Computed values

## LaMgIr2Ga2 (P-3m1)
r2SCAN results
real part of the dielectric constant at a wavelength of 633 nm: -0.54
imaginary permittivity ε″ at 633 nm: 20

## InNi2Sn4Y4 (C2/m)
r2SCAN results
bare intraband plasma frequency ħω_p: 2.48 eV
lowest bare plasma energy over all polarisations: 1.94 eV
lowest volume plasmon energy Ep: 13.80 eV
solar absorptance of an opaque sample: 48 %
T_lum (film thickness 10 nm): 24 %
hyperbolic bandwidth: 0.00 eV

## Cl5HgRb3 (I4/mcm)
r2SCAN+rVV10 results
ab-plane hole mass: 9.4 m_e
mh* (∥ c): 26 m_e

## AgCu7 (P4/mmm)
r2SCAN results
plasma energy ħω_p: 8.56 eV
rms band velocity at the Fermi level: 11.0 ×10⁵ m/s
interconnect figure of merit ρλ: 7.56 ×10⁻¹⁶ Ω m²
lowest free-carrier plasma energy: 8.37 eV
largest intraband plasma frequency: 8.66 eV
product of resistivity and electron mean free path along the most favourable axis: 7.41 ×10⁻¹⁶ Ω m²

## Ga8Ho3Rh3 (Immm)
r2SCAN results
remark: metallic, and in good metals electrons carry most of the heat
Pugh's ratio B/G: 1.95
longitudinal sound velocity: 4.43 km s⁻¹
transverse acoustic velocity: 2.45 km s⁻¹
mean acoustic wave velocity: 2.73 km s⁻¹
TD: 312 K
minimum lattice thermal conductivity: 0.77 W/(m K)

## Po4Ra5S (Immm)
r2SCAN+rVV10 results
average QTAIM atomic volume of Ra: 35.2 Å3
average QTAIM atomic volume of Po: 61.4 Å3
average QTAIM atomic volume of S: 45.1 Å3

## RhRuY2Zn (Imm2)
r2SCAN results
mean atomic volume: 19.7 Å^3/atom

## Sc5Ga2Sb2 (Cmce)
r2SCAN results
electronic density of states N(EF) with SO coupling: 0.39 per eV per atom

## CeI2O2Y (P4mm)
r2SCAN+rVV10 results
mean atomic volume: 24.6 Å^3/atom

## InIr4Te8 (F-43m)
r2SCAN+rVV10 results
partial DOS of In 5s states at EF per eV and In atom: 0.003
partial DOS of In 5p states at EF per eV and In atom: 0.14
partial DOS of Ir 5d states at EF per eV and Ir atom: 0.65
partial DOS of Te 5s states at EF per eV and Te atom: 0.017
partial DOS of Te 5p states at EF per eV and Te atom: 0.94

## Al4BaTe7 (Pc)
HSE06 results
computed Eg (direct): 2.37 eV
computed electronic band gap Eg with SOC included: 2.16 eV
computed minimum direct band gap with spin-orbit coupling: 2.16 eV

## BaInMg2 (P4/nmm)
r2SCAN results
R(450 nm): 56 %
R(550 nm): 61 %
R(633 nm): 66 %
R(650 nm): 64 %

## calcium tin oxide (Imma)
r2SCAN results
average QTAIM atomic volume of Ca: 12.0 Å3
average QTAIM atomic volume of Sn: 9.6 Å3
average QTAIM atomic volume of O: 13.7 Å3

## YRh4CuGa2 (P4/mmm)
r2SCAN results
NN Rh–Cu separation: 2.59 Å
NN Rh–Ga separation: 2.59 Å
NN Y–Rh separation: 2.76 Å

## Al3CuPd2 (P-3m1)
r2SCAN results
imaginary part of the dielectric constant due to interband transitions at 0.5 eV: 49
imaginary part of the dielectric constant due to interband transitions at 0.75 eV: 35
imaginary part of the dielectric constant due to interband transitions at 1 eV: 25
imaginary part of the dielectric constant due to interband transitions at 1.25 eV: 8.6
imaginary part of the dielectric constant due to interband transitions at 1.5 eV: 5.2
imaginary part of the dielectric constant due to interband transitions at 2 eV: 9.0

## magnesium metavanadate (P2_1)
r2SCAN results
mean Bader charge on magnesium atoms: 1.77 e
mean Bader charge on vanadium atoms: 2.31 e
mean Bader charge on oxygen atoms: -1.07 e

## Ca3Ga4O9 (Cmm2)
r2SCAN results
splitting of the top two valence bands: 0.01 eV

## AlCa2Ir2Mg (Ibam)
r2SCAN results
single-crystal elastic constant C44: 38.9 GPa
single-crystal elastic constant C55: 37.3 GPa
single-crystal elastic constant C66: 39.5 GPa

## Ba3Ga4O9 (P-1)
HSE06 results
computed Eg (direct): 4.74 eV
computed electronic band gap Eg with SOC included: 4.67 eV

## Sc2Se4Y (P2/m)
r2SCAN results
mean atomic volume: 24.4 Å^3/atom

## CaIn2Pd (Cmcm)
r2SCAN results
plasma energy ħω_p: 4.78 eV
rms band velocity at the Fermi level: 7.04 ×10⁵ m/s
interconnect figure of merit ρλ: 16.0 ×10⁻¹⁶ Ω m²
lowest free-carrier plasma energy: 4.12 eV
largest intraband plasma frequency: 5.36 eV
product of resistivity and electron mean free path along the most favourable axis: 13.4 ×10⁻¹⁶ Ω m²

## CuNi2Y2 (Immm)
r2SCAN results
CIE L*: 79
CIE a*: 0.00
colour coordinate b*: -3
colour coordinate C* (CIELAB): 3

## AsBa2Sb2Sn2 (C2/m)
r2SCAN+rVV10 results
partial DOS of As 4p states at EF per eV and As atom: 0.41

## BrScSe (Pmmn)
r2SCAN+rVV10 shifted to the HSE06 gap results
static refractive index n(0): 2.41
optical dielectric constant: 5.81
589 nm refractive index: 2.62
Δn (long-wavelength limit): 0.255
double refraction for 589 nm light: 0.404
energy at which direct absorption first reaches 1 per micrometre: 2.81 eV

## Mg2Pd8Si (Immm)
r2SCAN results
imaginary part of the dielectric constant due to interband transitions at 3 eV: 9.8
imaginary part of the dielectric constant due to interband transitions at 5 eV: 5.0

## ScIr3B4 (P63/m)
r2SCAN results
R(450 nm): 48 %
R(550 nm): 52 %
R(633 nm): 51 %
R(650 nm): 51 %

## CuNiSn4 (P4/mmm)
r2SCAN results
electronic DOS at the Fermi energy: 0.36 per eV per atom

## MgNi6Sc12 (Im-3)
r2SCAN results
Sc 3d electron count per atom (filled states): 1.9
DOS-weighted average of E − EF over occupied Sc 3d states: -1.40 eV
Ni 3d electron count per atom (filled states): 8.9
DOS-weighted average of E − EF over occupied Ni 3d states: -2.25 eV

## AuGa2Se4 (P-42m)
r2SCAN+rVV10 results
NN Ga–Se separation: 2.41 Å
NN Au–Se separation: 2.56 Å

## AlAs2Ni8 (Immm)
r2SCAN results
resistivity–mean free path product along the worst axis: 19.9 ×10⁻¹⁶ Ω m²

## CoFe2Pt (I4/mmm)
r2SCAN results
site-resolved magnetic moment (Fe): 3.20 μB
site-resolved magnetic moment (Co): 1.93 μB
site-resolved magnetic moment (Pt): 0.44 μB

## AgMnS4Zn2 (I-42m)
r2SCAN results
shear modulus G: 18.1 GPa
modulus of elasticity in tension: 50.0 GPa
lateral contraction ratio ν: 0.38
ρ: 4.26 g/cm^3
hydrostatic bulk modulus: 69.7 GPa
universal anisotropy: 1.9